cubic Sn(NO3)2 [P213, No. 198] / r2SCAN+rVV10 / volumetric mass density: 3.45 g cm⁻³ / formation energy with respect to competing phases: 234 meV atom⁻¹ / cohesive energy: 3.92 eV/atom